First-principles data

reaction Ru(MeCp)2(g) + 12 (CH3)2NNH2(g) → Ru(s) + 12 CH3NCH2(g) + 12 HCN(g) + 19 H2(g) by CCSD(T) with measured sublimation enthalpies => reaction enthalpy at 298 K 14.46 eV
reaction 1/2 [RhCl(PF3)2]2(g) + 1/2 HCOOH(g) → Rh(s) + 2 PF3(g) + 1/2 CO2(g) + HCl(g) by ωB97M-V with measured sublimation enthalpies (remark: this method missed its lab check) => reaction enthalpy at 298 K 0.53 eV
reaction MoO2(acac)2(g) + CH3CH(CH3)OH(g) → Mo(s) + CH3C(CH3)O(g) + 4 CH3CHO(g) + 2 CO(g), acac: acetylacetonate by ωB97M-V with measured sublimation enthalpies (remark: this method missed its lab check) => reaction enthalpy at 298 K 3.48 eV
reaction Ir(EtCp)(chd)(g) + 3/16 chd(g) → Ir(s) + cyclo[C(CHCH3)CHCHCHCH](g) + C6H6(g) + 9/8 CH4(g), chd: 1,3-cyclohexadiene by ωB97M-V with measured sublimation enthalpies (remark: this method missed its lab check) => reaction enthalpy at 298 K -0.37 eV